Calculated properties

| Compound | Symmetry | Case | Theory | Remark | Formation enthalpy [eV] |
|---|---|---|---|---|---|
| trigonal Al₃In₃P₄As₂ | #156 | point defect V_P[0] (site 2 of 4), 36-atom cell, chemical potentials of the pure elements | r²SCAN | - | 4.01 |
| rhombohedral RuLi₄H₆ | #167 | point defect Ru_Li[0] (8-fold site), 44-atom cell, chemical potentials of the pure elements | GGA-PBEsol | - | 3.80 |
| Cu2InAlO4 | Pmma | neutral O vacancy (next to 2 Al, 1 Cu and 1 In), 32-atom cell, from the pure elements | GGA-PBEsol | - | 3.82 |
| triclinic WTa₆C₇ | #2 | point defect Bᵢ[0], 42-atom cell, chemical potentials of the pure elements | r2SCAN+D3(BJ) | doubtful: it includes the strain energy of another functional's geometry | 2.89 |